crystal & symmetry & case & functional & remark & E$_{f}$ [eV per atom] & measured \\
\hline
orthorhombic TiTaRe$_{2}$ & Pmmm, No. 47 & - & PET-OMAD-S (machine-learned potential) & - & -0.25 & - \\
orthorhombic TiVRe & Imma, No. 74 & - & PET-OMAD-S (machine-learned potential) & - & -0.24 & - \\
tetragonal AlScGaN$_{3}$ & I4mm, No. 107 & - & DFT-PBEsol & - & -1.14 & - \\
tetragonal RuMn$_{2}$Pd & P4/mmm, No. 123 & - & DFT-PBEsol & - & 0.00 & - \\
monoclinic MoCrC$_{2}$Se$_{2}$ & P2/m, No. 10 & - & DFT (LDA) & doubtful: it includes the strain energy of another functional's geometry & 0.58 & - \\
tetragonal CaPCl & I4mm, No. 107 & - & PET-OMat-S (machine-learned potential) & - & -0.94 & - \\
tetragonal BaLaAlO$_{4}$ & I4mm, No. 107 & - & SevenNet-l3i5 (machine-learned potential) & doubtful: it relaxed to a cell whose proportions differ from the given one's by over 8% & -3.05 & - \\
tetragonal Nb$_{4}$VN$_{5}$ & I4/mmm, No. 139 & - & MACE-MPA-0 (machine-learned potential) & - & -0.94 & - \\
Na4HgP2 & R-3m & - & PET-OMat-S (machine-learned potential) & - & -0.37 & - \\
monoclinic HfTiCr$_{2}$N$_{4}$ & P2/m, No. 10 & - & DFT-PBEsol & - & -1.27 & - \\
rhombohedral NaLa$_{2}$FeO$_{6}$ & R-3, No. 148 & - & vdW-DF-cx & doubtful: it includes the strain energy of another functional's geometry & -2.67 & - \\
monoclinic Nb$_{3}$WNi$_{4}$Si$_{4}$ & Pm, No. 6 & - & DFT-PBEsol & - & -0.71 & - \\
hexagonal indium monotelluride & P-6m2, No. 187 & - & r2SCAN+D4 & doubtful: it includes the strain energy of another functional's geometry & -0.45 & InTe (I4/mcm): formation enthalpy -0.373 eV/atom (298 K) \\
Li6NBr3 & I4/m & started as I4/m & MS2 & doubtful: it includes the strain energy of another functional's geometry & -1.14 & - \\
trigonal TiSSe & P3m1, No. 156 & - & PBE+D3(BJ) & - & -1.26 & - \\
hexagonal NbMo$_{3}$N$_{4}$ & P-6m2, No. 187 & P-6m2 configuration, 6% heteroatomic pairs & PET-MAD-S 1.6 (machine-learned potential) & - & -0.67 & - \\
rhombohedral TaTi$_{2}$N$_{3}$ & R32, No. 155 & - & DFT (r2SCAN) & - & -1.50 & - \\
trigonal InGaAs$_{2}$ & P3m1, No. 156 & - & DFT-PBE & - & -0.25 & - \\
monoclinic SrCoC$_{2}$O$_{6}$ & C2/m, No. 12 & - & PBE+U & - & -2.13 & - \\
monoclinic platinum diphosphide & C2/c, No. 15 & - & DFT (LDA) & doubtful: it includes the strain energy of another functional's geometry & -0.62 & - \\
RbK5Br6 & C2/m & - & DFT-PBE & doubtful: it includes the strain energy of another functional's geometry & -1.83 & - \\
trigonal ReSeTe & P-3m1, No. 164 & - & PET-OMat-S (machine-learned potential) & doubtful: it includes the strain energy of another functional's geometry & 0.08 & - \\
BaAl4 & I4/mmm & - & PET-OMat-S (machine-learned potential) & - & -0.24 & formation enthalpy -28 kcal/mol, or -0.243 eV/atom (298 K) \\
tetragonal FeCoNi$_{2}$ & I-4m2, No. 119 & - & MACE-MPA-0 (machine-learned potential) & - & -0.03 & - \\
monoclinic CoAuAs$_{4}$ & C2/m, No. 12 & - & SevenNet-l3i5 (machine-learned potential) & doubtful: it includes the strain energy of another functional's geometry & 0.05 & - \\
orthorhombic Fe$_{3}$CoB$_{4}$ & Imm2, No. 44 & - & AM05 & doubtful: it includes the strain energy of another functional's geometry & -0.45 & - \\
rhombohedral ScGaN$_{2}$ & R-3m, No. 166 & - & rev-vdW-DF2 & doubtful: it includes the strain energy of another functional's geometry & -1.12 & - \\
hexagonal NbSn$_{3}$Se$_{8}$ & P-6m2, No. 187 & - & PBE+D3(BJ) & - & -0.29 & - \\
orthorhombic GaB$_{2}$N$_{3}$ & Imm2, No. 44 & - & PET-OMAD-S (machine-learned potential) & - & -0.91 & - \\
BiNbTe4 & Imma & - & DFT (r2SCAN) & - & -0.30 & - \\
Hf3IrSi4 & Pm & - & DFT-PBEsol & - & -0.68 & - \\
tetragonal SnGeS$_{2}$ & P4/mmm, No. 123 & - & DFT-PBEsol & - & -0.34 & - \\